Simulation summary

compound  symmetry  system  experiment  theory  net spin moment [μ_B/atom]
cubic Fe₃O₄  -  [001] axis strained uniaxially by -2%  unstrained Fe3O4 (inverse spinel, Fd-3m): saturation moment per atom 0.586 μB (low temperature)  PBEsol  0.6
C₂Co₃Li₂Ni₃  No. 115  in the unit cell of Mg₂Co₃Ni₃C₂  -  RPBE  0.2
GdNaSSe  No. 160  -  -  r²SCAN  1.8
CuTi  No. 123  -  -  PBEsol  0.4